At the mBJ level, w-boron nitride (under uniaxial strain of +1.2% in the [11-20] direction) shows a calculated band gap of 6.69 eV. In experiments on unstrained BN (phase not stated), the band gap is 6.4 eV (300 K, indirect). According to HISS, LaMg3 in P63/mmc has a calculated band gap of 0.00 eV. As measured, LaMg3 (Fm-3m) has a band gap of 0 eV (a metal, no gap). According to HSE06, La2CuSi in Pmm2 (on the lattice of La2CuAl) has a calculated band gap of 0.00 eV. According to HSE06, In2Al2NP3 in C2 has a calculated band gap of 1.33 eV. According to r²SCAN+SOC, CaScPt2Zn in I-4m2 has a calculated band gap of 0.00 eV. At the HSE06 level, Pb3CdTe4 in Pmmm ((001) in-plane biaxial strain of -1%) shows a calculated band gap of 0.00 eV. According to TASK, MgCd3SSe3 in R3m has a calculated band gap of 2.40 eV. At the HSE06 level, α-cristobalite SiO2 in P41212 (+2% biaxial strain in the (110) plane, other dimensions held) shows a calculated band gap of 7.31 eV. When unstrained SiO2 (hexagonal, P3121) is measured, the band gap is 8.9 eV (direct). According to HSE06, YPt6Sb in P4/mmm has a calculated band gap of 0.00 eV. At the HSE06 level, NbNiCo4 in F-43m (on the lattice of NbRhCo4) shows a calculated band gap of 0.00 eV. According to evGW0@r²SCAN, zirconium(IV) nitride (Zr3N4) in R-3m ((0001) in-plane biaxial strain of -0.8%) has a calculated band gap of 1.49 eV. In the lab, unstrained Zr3N4 (phase not stated) shows a band gap of 2.2 eV (approximate value). According to HSE06, HfCuGa2 in P4/mmm (with the lattice vectors of TaCuGa2) has a calculated band gap of 0.00 eV.